strontium bismuth oxide (SrBi₂O₆) in P3̄1m, no. 162, ruthenium atom occupying a bismuth lattice site, dopant: Ru, 25% by HSE06 -> lattice constant a 5.453 Å, lattice constant c 5.374 Å, mean distance from the doped site to its 6 nearest neighbours 1.948 Å, change in volume per atom -3.470 %
Ag₂TeS in Cmc2₁, no. 36, (100)-oriented surface, 11.1 Å thick by HSE12s -> calculated smallest direct gap 1.099 eV
yttrium palladium arsenide (YPdAs) in Pnma, no. 62 by PBEsol -> energy of formation -1.25 eV per atom
CaCu₃Ge₄O₁₂ in Im3̄, no. 204 by GAM -> net moment 0.15 μB per atom
Ga3TeSeS, Al substituting for Ga (next to 1 Ga, 1 S and 2 Te) in a sheet, 5.56% Al by HISS (remark: doubtful: the k-mesh, or the interpolation on it, may be too coarse) -> electron affinity 3.33 eV
Cs2LiIrBr6 in P-3m1, (11-20) surface, 11.2 Å film by r²SCAN -> electron affinity 3.74 eV
scandium indium sulfide (ScInS₃) in P2₁/m, no. 11 by LDA (remark: doubtful: it includes the strain energy of another functional's geometry) -> energy of formation -1.37 eV per atom
MgRh₂Ni intermetallic in I4̄m2, no. 119 by HSE03 (remark: doubtful: the average over energy may be far from the value at the Fermi level itself, and can even change the other way) -> density of states within about 0.4 eV of the Fermi level 0.683 states/eV per atom
Fr5Br2I3 in C2/m, (110) surface, 10.1 Å film by PET-MAD-S 1.6+D3(BJ) (machine-learned potential) -> surface energy 0.21 J/m²
SnGe₅Si₈ in R3m, no. 160, neutral hydrogen interstitial, supercell size: 42 atoms by r²SCAN -> density of states within about 0.4 eV of the Fermi level 0.070 states/eV per atom
Ca₂LaYGa₄Ge₄ in C2/m, no. 12 by MACE-MPA-0 (machine-learned potential) -> energy of formation -0.61 eV per atom
iron cobalt germanide (FeCo₃Ge) in Cmcm, no. 63, (001)-oriented surface, 7.9 Å thick by MS-B86bl -> net moment 1.52 μB per atom
potassium thallium copper chloride (KTlCu₂Cl₄) in I222, no. 23 by PBEsol -> transverse speed of sound in a polycrystal 1.215 km/s, elastic Debye temperature 137.3 K
Pd7Ag6 in R-3m, (10-11) surface, 4.4 Å film by r²SCAN -> mean distance to the nearest neighbour 2.677 Å, distance between the film's outermost nuclei 3.550 Å, shortest distance between two atoms 2.600 Å
zirconium tin selenide (ZrSnSe₄) in Pmn2₁, no. 31, niobium atom occupying a zirconium lattice site, 1-in-4 replacement by rVV10 -> density of states within about 0.4 eV of the Fermi level 0.319 states/eV per atom
D022 MoNi₃, (100)-oriented surface, 7.1 Å thick by HSE06 -> density of states within about 0.2 eV of the Fermi level 0.467 states/eV per atom